MACE-MPA-0+D3(BJ) (machine-learned potential) run on ScAgHfSe4 [Imma] finished: E_f = -1.2 eV per atom
SevenNet-l3i5 (machine-learned potential) run on ScPt6Zn [P4/mmm] (remark: without LO-TO splitting) finished: highest optical phonon frequency at Γ = 237 cm^-1
r2SCAN run on trigonal C3 Ge2 Si5 [#156] finished: average volume per atom = 14 Å³ per atom
revPBE0 run on Cd3HgZn6S10 [Pm] finished: computed min. direct gap = 2.954 eV
PBEsol+SOC run on cubic WAg intermetallic [#221], at 6 GPa finished: near-Fermi-level density of states (DOS, window half-width ≈ 0.2 eV) = 1.186 states/eV per atom, mean magnitude of the group velocity on the Fermi surface = 3.559 10⁵ m/s
r2SCAN run on trigonal Hg2 Se1 Te2 Zn1 [#156], at 6 GPa finished: lattice constant a = 4.262 Å, unit-cell parameter c = 10.70 Å, calculated density = 7.898 g/cm³, average nearest-neighbour interatomic distance = 2.596 Å, minimum distance from Hg to its nearest neighbors = 2.581 Å, distance from Hg to its farthest first-shell neighbor = 2.723 Å
PBEsol+DMFT run on Sr2RuAlS6 [Fm-3m] finished: largest lasting magnetic moment of any d shell in the paramagnetic regime = 0.483 μ_B, maximum equal-time d-shell moment = 1.544 μ_B, ratio of the quasiparticle effective mass to the band mass = 1.169
mBEEF run on monoclinic As1 Mn8 P2 Sb5 [#8] finished: net magnetization = 1.2 μB per atom
PBEsol run on trigonal Bi2 C2 Ga1 In1 O2 [#156], on the lattice of Y2InGaC2O2 finished: electron effective mass = 0.23 m₀
PBEsol+D3(BJ) run on 3R-Lu₂CCl₂ finished: electron effective mass = 0.42 m₀
SCAN0 run on trigonal Cs1 Ge2 K1 Sb2 [#156] finished: computed electronic band gap = 1.2 eV
HSE06 run on rhombohedral sodium indium bismuth bromide Na₂InBiBr₆ [#146] finished: electron effective mass = 0.88 m₀
HSEsol run on 4Hc-tantalum(IV) selenide [#186] finished: computed electronic band gap = 0.0 eV [expt.: TaSe2 (2H, P63/mmc): band gap 0 eV (a metal, no gap)]
WC run on NiPd4Se [C2/m], on the lattice of Pd4PtSe finished: near-Fermi-level density of states (DOS, window half-width ≈ 0.2 eV) = 1.024 states/eV per atom
r2SCAN run on RhCo [Pm-3m] finished: net magnetization = 1.6 μB per atom
PBEsol run on WCo2 [Fd-3m], spins alternating (001) planes finished: net magnetization = 0.0 μB per atom
r2SCAN+D3(BJ) run on orthorhombic Br5 Cl1 Ti2 [#38] finished: calculated density = 4.000 g/cm³, average nearest-neighbour interatomic distance = 2.495 Å, lattice constant a = 5.914 Å, unit-cell parameter b = 11.47 Å, unit-cell parameter c = 6.497 Å, average of the 8 shortest interatomic distances from the Ti site = 2.639 Å
PET-OMAD-S (machine-learned potential) run on Ca5PdCu4 [P4/mmm] finished: E_f = -0.1 eV per atom
PBEsol run on In3Al2Sb3P2 [C2/m] (remark: doubtful) finished: near-Fermi-level density of states (DOS, window half-width ≈ 0.2 eV) = 0.351 states/eV per atom
r2SCAN run on trigonal molybdenum chromium tantalum nitride Mo₂CrTaN₄ [#164], on the lattice of Mo2CrRuN4 finished: near-Fermi-level density of states (DOS, window half-width ≈ 0.2 eV) = 0.436 states/eV per atom, G_Hill = 237.6 GPa, VRH Young's modulus = 595.3 GPa, single-crystal elastic constant C11 = 659.4 GPa, single-crystal elastic constant C12 = 249.8 GPa, single-crystal elastic constant C13 = 236.9 GPa
PET-MAD-S 1.6 (machine-learned potential) run on orthorhombic gallium scandium nitride GaSc₂N₃ [#38] finished: average volume per atom = 13 Å³ per atom
PBEsol run on tetragonal lutetium cobalt carbide LuCoC₂ [#129] finished: lowest zone-centre optic mode frequency (negative when imaginary) = 94.16 cm^-1
r2SCAN run on YCuF6 [R-3] (remark: doubtful) finished: electron effective mass = 2.18 m₀
PBEsol run on monoclinic Ge1 Hf2 O8 Zr1 [#6] finished: hole effective mass m_h* harmonically averaged over directions = 2.763 m₀